Computed values

r²SCAN gives BiFeO4 (#65) a largest atomic moment of 3.86 μB, a magnetisation of 0.00 T and a lead of parallel spins over the best other order of -101 meV per magnetic atom. r2SCAN+U predicts that Li2CoF5 (C2/m) has a largest atomic moment of 3.11 μB, a magnetisation of 0.00 T and a lead of parallel spins over the best other order of -2 meV per magnetic atom. r2SCAN+rVV10 predicts that LiBa3N (P63/mmc) has a largest atomic moment of 0.11 μB, a magnetisation of 0.03 T, a size of the spin polarisation at Fermi level of 19 % and a lead of parallel spins over the best other order of 11 meV per magnetic atom. r²SCAN gives GdThRu6B4 (#47) (remark: the magnetic order is undecided) a largest atomic moment of 7.09 μB, a magnetisation of 0.00 T, a size of the spin polarisation at Fermi level of 0.0 % and a lead of parallel spins over the best other order of -2 meV per magnetic atom. r2SCAN+rVV10 gives Ca5As3 (#193) a largest atomic moment of 0.06 μB, a magnetisation of 0.05 T and a size of the spin polarisation at Fermi level of 3 %. r2SCAN+U gives calcite-type CoCO3 a largest atomic moment of 2.64 μB, a magnetisation of 0.00 T and a lead of parallel spins over the best other order of -6 meV per magnetic atom. When it is measured, the saturation magnetisation is 0.0603 T (in the basal plane, spontaneous weak ferromagnetic moment of canted antiferromagnet, not sublattice saturation). r²SCAN gives UReB2 (Pnma) a largest atomic moment of 1.36 μB, a magnetisation of 0.00 T, a size of the spin polarisation at Fermi level of 0.0 % and a lead of parallel spins over the best other order of -20 meV per magnetic atom. r²SCAN predicts that Ca3Cu2N3 (I4/mmm) (remark: the magnetic order is undecided) has a largest atomic moment of 0.09 μB, a magnetisation of 0.04 T, a size of the spin polarisation at Fermi level of 46 % and a lead of parallel spins over the best other order of 1 meV per magnetic atom.